DFT results

| Compound | Symmetry | Case | Theory | Remark | Result |
|---|---|---|---|---|---|
| S1 Se3 Zn4 | P-43m | - | DFT (PBEsol) | - | Poisson's ratio (Hill) 0.309; polycrystalline longitudinal sound velocity 4.602 km/s; transverse acoustic velocity v_T in polycrystalline form 2.420 km/s; Debye temperature from elastic wave velocities 289.3 K |
| Ga2 Ir1 Ru1 | Fm-3m | - | DFT (r2SCAN) | - | Poisson's ratio (Hill) 0.301; polycrystalline longitudinal sound velocity 5.396 km/s; transverse acoustic velocity v_T in polycrystalline form 2.879 km/s; Debye temperature from elastic wave velocities 401.3 K |
| Ca1 Cl6 Ni1 | R-3 | - | hybrid DFT (HSE06) | doubtful: two programs disagree under PBEsol | Poisson's ratio (Hill) 0.278 |
| zinc-blende MnN | F-43m | - | DFT (r2SCAN) | - | Poisson's ratio (Hill) 0.414; polycrystalline longitudinal sound velocity 7.732 km/s; transverse acoustic velocity v_T in polycrystalline form 2.963 km/s; Debye temperature from elastic wave velocities 473.0 K |
| Al12 Y1 | Fm-3m | - | DFT (r2SCAN) | - | Poisson's ratio (Hill) 0.375 |
| He | Fm-3m | 4 GPa | HSE06+D3 | - | Poisson's ratio (Hill) 0.331 |
| La1 Li5 | F-43m | - | DFT (PBEsol) | - | Poisson's ratio (Hill) 0.268; polycrystalline longitudinal sound velocity 3.838 km/s; transverse acoustic velocity v_T in polycrystalline form 2.160 km/s; Debye temperature from elastic wave velocities 253.3 K |
| Hf1 Pt3 | Pm-3m | constrained to the CrPt3 lattice | DFT (r2SCAN) | - | Poisson's ratio (Hill) 0.308; polycrystalline longitudinal sound velocity 5.248 km/s; transverse acoustic velocity v_T in polycrystalline form 2.766 km/s; Debye temperature from elastic wave velocities 375.1 K |
| Sr2TiOsO6 | Fm-3m | - | DFT (r2SCAN) | - | Poisson's ratio (Hill) 0.288; polycrystalline longitudinal sound velocity 6.872 km/s; transverse acoustic velocity v_T in polycrystalline form 3.749 km/s; Debye temperature from elastic wave velocities 542.8 K |
| La3RuPb | Pm-3m | - | DFT (r2SCAN) | - | Poisson's ratio (Hill) 0.287; polycrystalline longitudinal sound velocity 3.485 km/s; transverse acoustic velocity v_T in polycrystalline form 1.905 km/s; Debye temperature from elastic wave velocities 198.3 K |
| Ge7Si | P-43m | - | DFT (r2SCAN) | - | Poisson's ratio (Hill) 0.195; hardness (Vickers, empirical estimate) 8.741 GPa; polycrystalline longitudinal sound velocity 5.549 km/s; transverse acoustic velocity v_T in polycrystalline form 3.416 km/s; Debye temperature from elastic wave velocities 397.8 K |
| elpasolite Cs2NaInF6 | - | - | hybrid DFT (HSE06) | - | Poisson's ratio (Hill) 0.277; polycrystalline longitudinal sound velocity 3.529 km/s; transverse acoustic velocity v_T in polycrystalline form 1.960 km/s; Debye temperature from elastic wave velocities 247.6 K |
| Rb2MgCaF6 | Fm-3m | - | DFT (PBEsol) | - | Poisson's ratio (Hill) 0.260; polycrystalline longitudinal sound velocity 5.343 km/s; transverse acoustic velocity v_T in polycrystalline form 3.041 km/s; Debye temperature from elastic wave velocities 406.4 K |
| Mo1 Ta4 Ti1 | F-43m | - | vdW-DF2 | - | Poisson's ratio (Hill) 0.377; polycrystalline longitudinal sound velocity 4.169 km/s; transverse acoustic velocity v_T in polycrystalline form 1.851 km/s; Debye temperature from elastic wave velocities 230.2 K |
| Cr1 Mo1 Ni2 Ti4 | P4/mmm | - | DFT (r2SCAN) | - | Poisson's ratio (Hill) 0.351; polycrystalline longitudinal sound velocity 6.066 km/s; transverse acoustic velocity v_T in polycrystalline form 2.903 km/s; Debye temperature from elastic wave velocities 402.7 K |
| Al1 Pd1 Tc1 Ti1 | F-43m | - | DFT (PBEsol) | - | Poisson's ratio (Hill) 0.284; polycrystalline longitudinal sound velocity 6.426 km/s; transverse acoustic velocity v_T in polycrystalline form 3.530 km/s; Debye temperature from elastic wave velocities 484.0 K |